formula & space group & system & functional & remark & result \\
\hline
TiRh3 & Pm-3m & Mo substituting for Rh, 1 in 24 & r²SCAN & - & density of states within about 0.4 eV of the Fermi level 0.781 states/eV per atom \\
LaScAl$_2$ & Fm-3m & neutral Sc-on-La antisite, 64-atom host supercell & rev-vdW-DF2 & - & density of states within about 0.4 eV of the Fermi level 0.536 states/eV per atom \\
VPd$_{14}$Ga & P4/mmm & - & GGA-PBEsol & - & density of states within about 0.4 eV of the Fermi level 1.135 states/eV per atom \\
AgCu$_2$O$_4$ & C2/c & - & AM05 & - & density of states within about 0.4 eV of the Fermi level 0.435 states/eV per atom \\
ordered Ta$_{0.5}$Nb$_{0.5}$SiP & P4mm & C-on-P substitution (next to 4 Nb, 4 P and 1 Ta), 1 in every 16 substituted & r²SCAN & - & density of states within about 0.4 eV of the Fermi level 0.221 states/eV per atom \\
SnSi$_6$C & P3m1 & Ge-on-Sn substitution, 1 in every 4 substituted & r²SCAN & doubtful & density of states within about 0.4 eV of the Fermi level 0.104 states/eV per atom \\
WCo$_2$Ni & P4/mmm & Fe-on-Ni substitution, 1 in every 8 substituted & GGA-PBEsol & doubtful: the average over energy may be far from the value at the Fermi level itself, and can even change the other way & density of states within about 0.4 eV of the Fermi level 0.770 states/eV per atom \\
Nb$_3$Ir & Pm-3n & W-on-Ir substitution, 1 in every 8 substituted & GGA-PBEsol & - & density of states within about 0.4 eV of the Fermi level 0.759 states/eV per atom \\
1T-platinum(IV) selenide & - & Ga-on-Pt substitution, 1 in every 9 substituted & rev-vdW-DF2 & - & density of states within about 0.4 eV of the Fermi level 0.280 states/eV per atom \\
Ni$_2$ZnAl$_2$ & P4/mbm & - & LDA & - & density of states within about 0.4 eV of the Fermi level 0.250 states/eV per atom \\
TaW2S4Se2 & Cm & - & LDA & - & density of states within about 0.4 eV of the Fermi level 0.309 states/eV per atom \\
Cu$_4$Al & P2$_1$3 & Pb-on-Al substitution, 1 in every 8 substituted & GGA-PBEsol & - & density of states within about 0.4 eV of the Fermi level 0.254 states/eV per atom \\
AuCuSi & F-43m & - & GGA-PBEsol & doubtful & density of states within about 0.4 eV of the Fermi level 0.387 states/eV per atom \\
Si8Ge5Sn3 & Cm & Co substituting for Si (site 7 of 8), 1 in 16 & LDA & - & density of states within about 0.4 eV of the Fermi level 0.173 states/eV per atom \\
Y$_4$InS$_2$ & P2$_1$/m & - & r²SCAN & - & density of states within about 0.4 eV of the Fermi level 0.585 states/eV per atom \\
ordered Mg$_{2.5}$Zn$_{0.5}$In & C2/m & neutral Zn vacancy, 32-atom host supercell & GGA-PBEsol & - & density of states within about 0.4 eV of the Fermi level 0.381 states/eV per atom \\
Ba$_2$Ag$_4$InSn$_3$ & C222 & Ge-on-Sn substitution (5-fold site), 1 in every 9 substituted & HSE06 & - & density of states within about 0.4 eV of the Fermi level 0.440 states/eV per atom \\
Sc$_2$S & P6$_3$mc & Cl-on-S substitution, 1 in every 8 substituted & GGA-PBEsol & doubtful: the average over energy may be far from the value at the Fermi level itself, and can even change the other way & density of states within about 0.4 eV of the Fermi level 0.944 states/eV per atom \\
NiAl$_2$O$_4$ (nickel(II) aluminate) & I4$_1$/amd & Sc-on-Al substitution, 1 in every 8 substituted & r²SCAN & doubtful: the cell isn't fully relaxed & density of states within about 0.4 eV of the Fermi level 0.006 states/eV per atom; net spin moment of the cell 8 μB; largest spin moment on one atom 1.724 μB \\
Y$_5$TaNbO$_{12}$ & C2 & - & SOGGA & - & density of states within about 0.4 eV of the Fermi level 0.078 states/eV per atom \\
MgCo$_2$B$_2$ & I4/mmm & Li-on-Mg substitution, 1 in every 5 substituted & GGA-PBEsol & - & density of states within about 0.4 eV of the Fermi level 0.445 states/eV per atom \\
ScCo2NiC & P4/mmm & - & MGGAC & - & density of states within about 0.4 eV of the Fermi level 0.617 states/eV per atom \\
Cu3PSe4 & P-43m & Sb substituting for Se, 1 in 16 & HSE06 & - & density of states within about 0.4 eV of the Fermi level 0.184 states/eV per atom \\
Sc$_3$GaCN & P-3m1 & Hf-on-Sc substitution (next to 3 C), 1 in every 18 substituted & GGA-PBEsol & - & density of states within about 0.4 eV of the Fermi level 0.582 states/eV per atom \\